First-principles data

At the r2SCAN+D3(BJ) level, Sn4TiS4Se6 [P3m1] shows a formation energy of -0.66 eV per atom.

At the PBEsol level, Ca3PBr3 [Pm-3m, #221] (-1.5% uniaxial strain along [001]) shows an atomic volume of 27.6 A^3/atom.

According to AM05, SnPbSi [Imm2, #44] (on the lattice of SnGeSi) has a density of states within about 0.2 eV of the Fermi energy of 0.176 states/eV per atom.

According to rigid-ion Morse (force field), Ca6SnO8 [Fm-3m, #225] has a bulk elastic modulus of 104 GPa.

At the rVV10 level, Ca2AsPS6 [R3, #146] (+1% biaxial strain in the (0001) plane) shows a minimum optical phonon frequency ω_min at the Γ point (imaginary modes negative) of 42.66 cm-1.

At the HSE06 level, Zr2VWCo2Si4 [C222, #21] shows a calculated energy gap of 0.00 eV.

According to PBEsol, RuNi7 [Fm-3m, #225] has an atomic volume of 10.8 A^3/atom.

At the r2SCAN+SOC level, TaGaAs [P4/nmm] shows a calculated energy gap of 0.00 eV.

At the HSE06 level, Ni2Cl5F3 [Cm, #8] (remark: not the ground state; doubtful) shows an atomic volume of 23.8 A^3/atom.

At the PET-MAD-S 1.6 (machine-learned potential) level, CaIn2SiGe [C2/m, #12] shows a bulk elastic modulus of 51 GPa.

According to PBEsol, MgAu2SnSe3Te [Cm] has an atomic volume of 27.5 A^3/atom.

At the LDA level, titanium(IV) selenide [R3m, #160] shows a minimum optical phonon frequency ω_min at the Γ point (imaginary modes negative) of 85.20 cm-1.

According to PBEsol, LaAsS2 [Cm, #8] has a bulk elastic modulus of 31 GPa.

At the r²SCAN level, WMoSn [I4/mmm, #139] (+1% biaxial strain in the (001) plane, other dimensions held) shows a mean distance to the closest neighbouring atom of 2.756 Å, a shortest W nearest-neighbour distance of 2.693 Å and a maximum distance from W to its first-shell neighbors of 3.228 Å.

According to GW (G₀W₀@PBEsol), ordered SrZn1.5Cd0.5O3 [C2, #5] (on the lattice of Ba2Zn3CdO6) has a calculated minimum direct energy gap of 1.854 eV.

At the MACE-MPA-0 (machine-learned potential) level, ZnAlB4 [P6/mmm, #191] shows a formation energy of 0.12 eV per atom.